Calculations on Mg2CdZn3Te6 [P3m1] with HSE06@PBE yield a theoretical band-gap energy of 1.89 eV. Calculations on KHF2 (potassium bifluoride) [I4/mcm] (under biaxial strain of +1.2% in the (110) plane) with PET-OMAD-S (machine-learned potential) yield an E(ε) − E(0) of 0.684 meV per atom and an average in-plane stress (σ_xx + σ_yy)/2 (tensile > 0) of 0.677 GPa. With r2SCAN meta-GGA, we obtain for In2NP [P3m1] (under biaxial strain of +0.8% in the (10-10) plane) a unit-cell edge length c of 6.428 Å, a mass density of 5.544 g/cc, a mean nearest-neighbour (NN) spacing of 2.279 Å, a shortest N–neighbor distance in the first coordination shell of 2.180 Å, a longest N bond length in the first coordination shell of 2.305 Å and a strain perpendicular to the (10-10) plane of -0.744 %. Calculations on HfNbNi2 [P4/mmm] (at 6 GPa) with DFT (PBE) yield a D(E_F) of 1.024 states/eV per atom. With DFT-LDA, we obtain for 4H-gold [P6_3/mmc] a mass density of 19.74 g/cc, a mean nearest-neighbour (NN) spacing of 2.845 Å, a unit-cell parameter a of 2.845 Å, a unit-cell edge length c of 9.457 Å and a mean distance d_avg of the 12 nearest atoms from the Au site of 2.862 Å. In the lab, Au (fc cubic, Fm-3m) shows a density of 19.3 g/cm³ (293 K). With DFT (PBE), we obtain for SnGeO4 [Pmn2_1] (under biaxial strain of +1% in the (010) plane) a longest Ge bond length in the first coordination shell of 1.997 Å and a strain perpendicular to the (010) plane of -1.196 %. With DFT (PBEsol), we obtain for Ba2PbSnO6 [P4/mmm] an average volume per atom of 14.9 Å^3/atom. Calculations on FeSi-type RuSi [P213] (+1.5% biaxial strain in the (001) plane) with DFT (PBE) yield an E(ε) − E(0) of 4.968 meV per atom and an average in-plane stress (σ_xx + σ_yy)/2 (tensile > 0) of 4.008 GPa. Calculations on Hf2Ta3WC6 [Cm] (under biaxial strain of -1% in the (001) plane) with SevenNet-0 (machine-learned potential) yield an E(ε) − E(0) of 2.852 meV per atom and an average in-plane stress (σ_xx + σ_yy)/2 (tensile > 0) of -3.986 GPa. With DFT (PBE), we obtain for VSiC2 [P3m1] (cell parameters taken from NbSiC2) a net spin moment of 0.11 μB/atom. With DFT (PBE), we obtain for Hf5C2N3 [I4/mmm] a theoretical band-gap energy of 0.00 eV. With r2SCAN meta-GGA, we obtain for SnGeSi [Pmm2] (-0.75% uniaxial strain along [001]) an average DOS within approximately ±0.4 eV of the Fermi level of 0.070 states/eV per atom, an E(ε) − E(0) of 0.415 meV per atom and a uniaxial stress σ (positive in tension) of -0.633 GPa. With DFT-LDA, we obtain for Ge3Si3N8 [C2] ([010], [001] shear strain component = +4.5%) an E(ε) − E(0) of 11.72 meV per atom and a τ of 8.155 GPa. With DFT (PBEsol), we obtain for Ta3Zr2C3Si2 [R3m] (cell parameters taken from Ta3Ti2C3Si2) a mean nearest-neighbour (NN) spacing of 2.259 Å and a mean distance d_avg of the 3 nearest atoms from the Zr site of 2.207 Å. Calculations on ZrNbMoN3 [P2_1/m] (+1% uniaxial deformation along [001]) with DFT (PBEsol) yield a longest N bond length in the first coordination shell of 2.249 Å and an average Poisson strain of -0.246 %. Calculations on AlInN2 [Pmma] with rev-vdW-DF2 yield an average volume per atom of 17.0 Å^3/atom.